Relaxed structures from a DFT study of the reaction ScBr3* + H* → ScBr2* + HBr* on Al/Sc-terminated Al3Sc(111) precovered with 10.3 H per nm²

They can include metastable forms and reference structures, such as a clean host or a free molecule. Learned potentials proposed many of the starting structures, and made any amorphous part.

A slab (Al48H12Sc16), relaxed in rev-vdW-DF2 with the first 32 atoms held:
76
Lattice="11.5808 0 0 -5.7904 10.0292 0 0 0 25" pbc="T T F"
Sc 0 0 6
Al 2.895 0 6
Sc 5.79 0 6
Al 8.686 0 6
Al -1.448 2.507 6
Al 1.448 2.507 6
Al 4.343 2.507 6
Al 7.238 2.507 6
Sc -2.895 5.015 6
Al 0 5.015 6
Sc 2.895 5.015 6
Al 5.79 5.015 6
Al -4.343 7.522 6
Al -1.448 7.522 6
Al 1.448 7.522 6
Al 4.343 7.522 6
Al 1.448 0.836 8.364
Al 4.343 0.836 8.364
Al 7.238 0.836 8.364
Al 10.133 0.836 8.364
Sc 0 3.343 8.364
Al 2.895 3.343 8.364
Sc 5.79 3.343 8.364
Al 8.686 3.343 8.364
Al -1.448 5.85 8.364
Al 1.448 5.85 8.364
Al 4.343 5.85 8.364
Al 7.238 5.85 8.364
Sc -2.895 8.358 8.364
Al 0 8.358 8.364
Sc 2.895 8.358 8.364
Al 5.79 8.358 8.364
Sc 0.005 6.698 10.627
Al 5.776 1.626 10.672
Al -0.004 1.668 10.738
Sc 2.876 1.655 10.71
Al 7.228 4.173 10.728
Al -4.366 9.201 10.739
Al 4.365 9.224 10.736
Sc 8.686 1.694 10.793
Al -1.414 4.197 10.803
Al 1.48 4.211 10.775
Al 4.352 4.161 10.761
Al -2.896 6.673 10.761
Al 2.907 6.676 10.755
Sc 5.785 6.69 10.816
Al -1.447 9.179 10.76
Al 1.46 9.194 10.766
Al 4.349 2.442 13.005
Al 7.138 2.512 12.99
Al 1.409 7.476 13.031
Al 1.407 2.593 13.113
Al 5.806 5.023 13.054
Al 0.062 5.112 13.144
Al -1.414 7.486 13.065
Al -2.892 9.983 13.1
Sc 0.019 10.027 13.149
Sc 0.015 0.048 13.151
Al -1.387 2.575 13.198
Sc 8.654 5.005 13.186
Sc 3.034 5.064 13.244
Al -4.272 7.59 13.21
Al 4.303 7.645 13.178
Al 2.896 9.991 13.185
H 7.069 4.045 14.025
H 1.586 0.973 14.112
H 2.831 3.18 14.112
H 0.026 8.214 14.077
H 4.16 0.754 14.159
H 10.051 0.953 14.152
H 5.83 8.306 14.169
H 4.717 4.663 14.302
H 7.455 0.246 14.362
H 9.435 3.52 14.396
H 7.665 6.392 14.384
H 3.654 6.642 14.383
